{"formula": "cesium rubidium chloride Cs₃RbCl₄", "sg": "No. 65", "xc": "DFT (LDA)", "remark": "doubtful", "m_h* (harmonic average over directions) [m0]": 1.900}
{"formula": "TaAuCu intermetallic", "sg": "No. 187", "xc": "DFT (PBEsol)", "remark": "without LO-TO splitting", "highest Γ-point phonon frequency [cm^-1]": 228}
{"formula": "Pd3In", "sg": "Pm-3m", "case": "-1.6% uniaxial strain along [110]", "xc": "WC", "remark": "without LO-TO splitting", "highest Γ-point phonon frequency [cm^-1]": 208}
{"formula": "RbLi₂AsBr₆", "sg": "No. 148", "xc": "optB88-vdW", "min. optical phonon freq. at Γ (imag. as negative) [cm^-1]": 47.28}
{"formula": "Al₅P₃Sb₂", "sg": "No. 119", "xc": "PET-OMat-S (machine-learned potential)", "E_f [eV/atom]": -0.4}
{"formula": "LaAgZn₂ intermetallic", "sg": "No. 166", "xc": "PET-OMat-S (machine-learned potential)", "remark": "doubtful: it relaxed to a cell whose proportions differ from the given one's by over 8%; without LO-TO splitting", "highest Γ-point phonon frequency [cm^-1]": 155}
{"formula": "sodium titanium fluoride Na₃TiF₇", "sg": "No. 160", "xc": "DFT (r2SCAN)", "K_0 [GPa]": 44}
{"formula": "Sb₄TeSe₅", "sg": "No. 8", "xc": "PET-MAD-S 1.6+D3(BJ) (machine-learned potential)", "remark": "without LO-TO splitting", "highest Γ-point phonon frequency [cm^-1]": 201}